Simulation summary

Calculations on the reaction N-H* + Hf(NEtMe)4 → N-Hf(NEtMe)3* + HNEtMe (Hf(NEtMe)4 = tetrakis(ethylmethylamido)hafnium) on amorphous Si3N4 with 4.3 NH2 and 4.3 NH per nm² (2.33 nm² cell, gas at 10 Pa) with transition-state theory on optB88-vdW//r²SCAN+rVV10 (remark: r2SCAN+rVV10 missed its lab check on sticking probabilities; its edge-sharing tetrahedra may be unusually reactive; one patch of a glass that a learned potential made; the slab has a lower form) yield a log₁₀ of the net reaction rate per surface site (s⁻¹) at 150 °C, side reactions ignored of 4.1, a log₁₀ of the net reaction rate per surface site (s⁻¹) at 250 °C, side reactions ignored of 3.8, a log₁₀ of the net reaction rate per surface site (s⁻¹) at 350 °C, side reactions ignored of 2.7 and a log₁₀ of the net reaction rate per surface site (s⁻¹) at 450 °C, side reactions ignored of 1.7.
With ωB97M-V//ωB97X-D3(BJ), we obtain for gaseous C2F5Cl (name: chloropentafluoroethane) a positive-ion energy change on relaxing from the neutral's geometry of -0.97 eV.
With RPBE//r²SCAN+rVV10, we obtain for the reaction Al* + 3 F* + C2H6(g) → Al vacancy + AlF2(C2H5)(g) + HF(g) at a top Al atom (originally bonded to 3 O and 3 F) on fluorinated α-Al₂O₃ (0001) surface with an F coverage of 15.3 nm⁻² (A = 1.37 nm² per surface cell) (remark: r2SCAN+rVV10 missed its lab check on which materials etch) an overall ΔE per removed atom of 4.19 eV.
With r²SCAN, we obtain for an O atom (neighbours Ga at 1.87 Å (which has 4 O), Zn at 2.01 Å (4 O), In at 2.14 Å (5 O), In at 2.43 Å (5 O)) in low-density amorphous InGaZnO₄ (5.53 g/cm³) (melt-quench model no. 4, without defects) (remark: not checked against measurements; a learned potential made the glass) a ΔEB(O 1s, initial state) with respect to the pristine-film O average of 0.95 eV.
Calculations on the first intermediate in the aqueous cleavage of the Si-N bond of Si(OH)3-NH2 (a cluster model of silicon nitride) by F⁻ (1 further explicit water, etchant at 1 mol/L, associative path; at this point: adduct) with B3LYP-D4/C-PCM yield a r(Si–N_leaving) of 1.754 Å, a length of the new Si-F bond of 1.783 Å and an angle between the newly bound group and the leaving group at the reaction center of 88 degrees.
Calculations on the third transition state in the aqueous cleavage of the Si-Si bond of Si(SiH3)F2-SiH3 (a cluster model of silicon) by water (helped by ethylenediamine) (3 further explicit waters, etchant at 1 mol/L, associative path; at this point: Si-Si breaks) with B3LYP-D4/C-PCM yield a Si–Si(leaving group) distance of 2.902 Å and a magnitude of the imaginary vibrational frequency of 98 1/cm.
Calculations on an isolated pair of neutral N and Ar atoms (lowest electronic state found, relative to the separate atoms) with scalar-relativistic LDA (remark: not checked against measurements) yield an interatomic potential energy U(r) at r = 0.35 Å of 854.5 eV, an interatomic potential energy U(r) at r = 0.4 Å of 614.4 eV, an interatomic potential energy U(r) at r = 0.45 Å of 458.4 eV, an interatomic potential energy U(r) at r = 0.5 Å of 352.6 eV, an interatomic potential energy U(r) at r = 0.6 Å of 216.3 eV and an interatomic potential energy U(r) at r = 0.7 Å of 126.8 eV.
With DD-r²SCAN + one-dimensional multiphonon theory with HSE06 coupling, we obtain for F on O's site next to a vacancy of O in monoclinic HfO2 (P21/c) (on the O site with 4 Hf neighbours at a mean 2.20 Å and the O site with 3 Hf neighbours at a mean 2.08 Å, net spin 0 μB at charge +1 and 1 μB at charge 0) (remark: from an extrapolated curve; near or past the s-wave limit, so it only shows fast capture; such values missed their lab check badly, and real capture can be far faster) a direct multiphonon-emission cross section for conduction-band electron capture at 300 K, q = +1 of 1.1e-13 cm².
Calculations on regular O site near the interface between amorphous InGaZnO₄ and amorphous Al₂O₃ on top of it (1.2 Å into the amorphous Al2O3 from interface 1, total charge +1, reaction: O-H → H on another O, sought towards the channel's middle) with HISS (remark: one path at one site in one model; not checked against measurements) yield an Ea (forward) of 0.37 eV.
With scalar-relativistic r²SCAN, we obtain for an isolated neutral F–Na atom pair (b = 0 trajectory on the lowest electronic state found, as a function of relative translational energy) (remark: not checked against measurements) a closest-approach distance at 1000 eV of 0.3059 Å and a closest-approach distance at 3000 eV of 0.1751 Å.
Calculations on an In atom (bonded to 6 O; 3.80 Å from the defect) at an O vacancy (charge 0; the missing O was bonded to 3 In; nearest metals In at 1.7 Å, In at 1.8 Å, In at 2.8 Å, In at 3.3 Å and In at 3.7 Å) in a-In-Zn-O (cation ratio In:Zn = 2:1) with r²SCAN (remark: not checked against measurements; a learned potential made the glass; with the core hole its sign may differ) yield a ΔEB(In 1s, initial state) with respect to the pristine-film In average of -0.17 eV and an In 1s binding energy shift in the initial-state approximation, relative to the same atom without the defect of 0.01 eV.
With DD-PBE0 on HSE06 geometries, we obtain for P on N's site next to a vacancy of N in wurtzite GaN (P63mc) (charge 0, spin 1/2, about Cs symmetry, nucleus: Ga with 4 N at 1.93 to 1.94 Å, 6.19 Å from the atom with the most spin) a nuclear quadrupole coupling constant (NQCC) of gallium-69 of 3.42 MHz and a N↑ − N↓ in the atom's Voronoi cell of 0.011 electrons.